Simulation summary

| crystal | symmetry | case | method | remark | result | measured |
|---|---|---|---|---|---|---|
| Sn<sub>2</sub>CdPbSe<sub>4</sub> | I4/mmm | - | DFT (r2SCAN) | - | density 6.768 g cm⁻³; average nearest-neighbor distance 2.903 Å; lattice parameter a 6.015 Å; lattice parameter c 11.84 Å; average of the 6 shortest interatomic distances from the Se site 2.993 Å | - |
| AuPt<sub>4</sub>Tb | F-43m | - | DFT-PBEsol | - | density 18.22 g cm⁻³; average nearest-neighbor distance 2.781 Å; lattice parameter a 7.455 Å; average of the 6 shortest interatomic distances from the Pt site 2.636 Å | - |
| GaCuSe<sub>2</sub> | Ibam | - | r2SCAN+D3(BJ) | - | density 5.605 g cm⁻³; average nearest-neighbor distance 2.466 Å; lattice parameter a 5.310 Å; unit-cell parameter b 11.09 Å; lattice parameter c 5.861 Å; average of the 8 shortest interatomic distances from the Cu site 2.650 Å | GaCuSe2 (chalcopyrite, I-42d): density = 5.56 g/cm³ |
| GeF<sub>4</sub> | I-43m | - | HSE06+D3 | - | density 3.006 g cm⁻³ | density = 3.148 g/cm³ (solid) |
| SnFe<sub>2</sub> | P-3m1 | - | DFT (r2SCAN) | - | density 8.495 g cm⁻³; average nearest-neighbor distance 2.595 Å; lattice parameter a 4.260 Å; lattice parameter c 2.865 Å; average of the 14 shortest interatomic distances from the Sn site 2.861 Å | - |
| NiPtHf<sub>2</sub>Ge<sub>2</sub> | R3m | - | DFT (r2SCAN) | - | density 11.76 g cm⁻³; average nearest-neighbor distance 2.539 Å; lattice parameter a 4.226 Å; lattice parameter c 20.72 Å; mean first-shell distance at the Hf site 2.740 Å | - |
| Zn<sub>2</sub>Pb<sub>3</sub>Te<sub>5</sub> | R-3m | - | DFT (r2SCAN) | - | density 7.697 g cm⁻³; average nearest-neighbor distance 3.050 Å; lattice parameter a 4.361 Å; lattice parameter c 54.63 Å; average of the 6 shortest interatomic distances from the Zn site 2.940 Å | - |
| Ga<sub>2</sub>Ti<sub>6</sub>O | Fm-3m | - | DFT (r2SCAN) | - | density 5.528 g cm⁻³; average nearest-neighbor distance 2.275 Å; lattice parameter a 8.102 Å; average of the 12 shortest interatomic distances from the Ga site 2.866 Å | - |
| NiPtFe<sub>3</sub>Ti | Amm2 | - | DFT-PBEsol | doubtful | density 10.64 g cm⁻³; average nearest-neighbor distance 2.534 Å; lattice parameter a 3.558 Å; unit-cell parameter b 3.609 Å; lattice parameter c 11.41 Å; average of the 13 shortest interatomic distances from the Ti site 2.674 Å | - |
| Co<sub>2</sub>PdSi<sub>4</sub> | R-3m | - | DFT (r2SCAN) | - | density 5.988 g cm⁻³; average nearest-neighbor distance 2.322 Å; lattice parameter a 3.600 Å; lattice parameter c 24.95 Å; average of the 8 shortest interatomic distances from the Co site 2.326 Å | - |
| Co<sub>2</sub>LaCaSi<sub>4</sub> | Amm2 | - | DFT (r2SCAN) | - | density 4.908 g cm⁻³; average nearest-neighbor distance 2.475 Å; lattice parameter a 4.011 Å; unit-cell parameter b 4.207 Å; lattice parameter c 16.41 Å; average of the 5 shortest interatomic distances from the Co site 2.328 Å | - |
| TlFe<sub>2</sub>Te<sub>3</sub> | Cmcm | - | DFT-PBEsol | - | density 7.693 g cm⁻³; average nearest-neighbor distance 2.630 Å; lattice parameter a 9.803 Å; unit-cell parameter b 12.24 Å; lattice parameter c 5.029 Å; mean first-shell distance at the Te site 2.504 Å | - |
| Cs<sub>2</sub>SiH<sub>6</sub> | Fm-3m | +1% [001] uniaxial strain | hybrid DFT (HSE06) | - | density 3.190 g cm⁻³; average nearest-neighbor distance 1.929 Å; shortest Si–neighbor distance in the first coordination shell 1.607 Å; longest Si–neighbour distance in the first coordination sphere 1.607 Å; average lateral strain -0.310 % | - |
| SnAuNi<sub>2</sub> | Amm2 | - | DFT (r2SCAN) | - | density 12.14 g cm⁻³; average nearest-neighbor distance 2.632 Å; lattice parameter a 4.277 Å; unit-cell parameter b 5.511 Å; lattice parameter c 10.05 Å; average of the 12 shortest interatomic distances from the Au site 2.789 Å | - |
| C<sub>4</sub>H<sub>10</sub>Se | P1 | - | rVV10 | - | density 1.639 g cm⁻³; average nearest-neighbor distance 1.152 Å; lattice parameter a 4.973 Å; unit-cell parameter b 5.260 Å; lattice parameter c 10.69 Å; mean first-shell distance at the Se site 1.491 Å | - |
| Hf3FeIr2 | P4/mmm | - | DFT-PBEsol | - | density 16.46 g cm⁻³; average nearest-neighbor distance 2.760 Å; lattice parameter a 3.244 Å; lattice parameter c 9.355 Å; average of the 8 shortest interatomic distances from the Ir site 2.792 Å | - |
| Pt<sub>2</sub>ZrS<sub>2</sub>Se<sub>4</sub> | P-3m1 | - | r2SCAN+D3(BJ) | - | density 7.255 g cm⁻³; average nearest-neighbor distance 2.527 Å; lattice parameter a 3.698 Å; lattice parameter c 16.65 Å; average of the 6 shortest interatomic distances from the Zr site 2.572 Å | - |
| Zr3Sc3Rh4In6 | Amm2 | - | DFT (r2SCAN) | - | density 7.850 g cm⁻³; average nearest-neighbor distance 2.826 Å; lattice parameter a 6.667 Å; unit-cell parameter b 12.88 Å; lattice parameter c 7.435 Å; average of the 12 shortest interatomic distances from the Zr site 3.056 Å | - |
| TaMo6Cr | Cm | - | DFT (r2SCAN) | - | density 10.89 g cm⁻³; average nearest-neighbor distance 2.668 Å; lattice parameter a 10.86 Å; unit-cell parameter b 8.865 Å; lattice parameter c 7.685 Å; β (conventional cell) 90.05 ° | - |
| Sc<sub>2</sub>Sr<sub>4</sub>C | I4<sub>1</sub>/amd | - | DFT (r2SCAN) | - | density 2.923 g cm⁻³; average nearest-neighbor distance 2.860 Å; lattice parameter a 5.493 Å; lattice parameter c 34.08 Å; average of the 12 shortest interatomic distances from the Sc site 3.929 Å | - |
| YAlN2 | C2/m | - | DFT (r2SCAN) | - | density 4.994 g cm⁻³; average nearest-neighbor distance 2.053 Å; lattice parameter a 5.513 Å; unit-cell parameter b 10.09 Å; lattice parameter c 5.326 Å; β (conventional cell) 104.4 ° | - |
| Si<sub>10</sub>H<sub>16</sub>O<sub>5</sub> | P1 | pressurized to 2 GPa | HSE06+D3 | - | density 1.652 g cm⁻³; average nearest-neighbor distance 1.474 Å; mean first-shell distance at the Si site 1.589 Å | - |
| Ag<sub>4</sub>LaSr<sub>3</sub> | R-3m | - | DFT (r2SCAN) | - | density 5.965 g cm⁻³; average nearest-neighbor distance 3.281 Å; lattice parameter a 5.466 Å; lattice parameter c 26.89 Å; average of the 8 shortest interatomic distances from the Sr site 3.371 Å | - |
| CrV<sub>8</sub> | I4/mmm | - | DFT (r2SCAN) | - | density 6.514 g cm⁻³; average nearest-neighbor distance 2.539 Å; lattice parameter a 8.904 Å; lattice parameter c 2.955 Å; average of the 14 shortest interatomic distances from the V site 2.740 Å | - |
| SiS<sub>2</sub> | C2/c | - | hybrid DFT (HSE06) | - | density 2.351 g cm⁻³; average nearest-neighbor distance 2.120 Å; lattice parameter a 8.717 Å; unit-cell parameter b 15.54 Å; lattice parameter c 8.789 Å; β (conventional cell) 119.0 ° | SiS2 (orthorhombic, Ibam): density = 2.02 g/cm³ |
| wurtzite HgTe | P63mc | - | DFT (r2SCAN) | - | density 7.647 g cm⁻³; average nearest-neighbor distance 2.848 Å; lattice parameter a 4.645 Å; lattice parameter c 7.629 Å; closest interatomic contact involving mercury 2.848 Å | HgTe (coloradoite, F-43m): density = 8.09 g/cm³ (given as specific gravity of mineral) |
| Ag<sub>3</sub>CdLaSi<sub>2</sub> | Amm2 | - | DFT-PBEsol | - | density 7.917 g cm⁻³; average nearest-neighbor distance 2.611 Å; lattice parameter a 4.245 Å; unit-cell parameter b 4.215 Å; lattice parameter c 14.79 Å; average of the 2 shortest interatomic distances from the Cd site 2.704 Å | - |
| ZrTiS3Se | Cm | - | r2SCAN+D3(BJ) | - | density 4.015 g cm⁻³; average nearest-neighbor distance 2.478 Å; lattice parameter a 24.26 Å; unit-cell parameter b 3.575 Å; lattice parameter c 6.190 Å; β (conventional cell) 104.5 ° | - |
| NiAgI<sub>4</sub> | C2 | - | DFT-PBEsol | - | density 5.550 g cm⁻³; average nearest-neighbor distance 2.511 Å; lattice parameter a 8.529 Å; unit-cell parameter b 10.97 Å; lattice parameter c 6.015 Å; β (conventional cell) 134.2 ° | - |
| Sn<sub>6</sub>SSe<sub>3</sub>Te<sub>2</sub> | P3m1 | - | DFT (r2SCAN) | - | density 5.927 g cm⁻³; average nearest-neighbor distance 2.932 Å; lattice parameter a 4.303 Å; lattice parameter c 21.60 Å; mean first-shell distance at the Sn site 3.044 Å | - |
| Al<sub>2</sub>SiO<sub>5</sub> | Cmcm | - | DFT-PBEsol | - | density 3.622 g cm⁻³; average nearest-neighbor distance 1.782 Å; lattice parameter a 3.551 Å; unit-cell parameter b 9.206 Å; lattice parameter c 9.089 Å; average of the 6 shortest interatomic distances from the Si site 1.805 Å | Al2SiO5 (andalusite, Pnnm): density = 3.2 g/cm³ |
| ZrTiLa<sub>4</sub>O<sub>10</sub> | Amm2 | - | DFT (r2SCAN) | - | density 5.186 g cm⁻³; average nearest-neighbor distance 2.120 Å; lattice parameter a 10.98 Å; unit-cell parameter b 4.180 Å; lattice parameter c 11.93 Å; average of the 6 shortest interatomic distances from the Ti site 2.045 Å | - |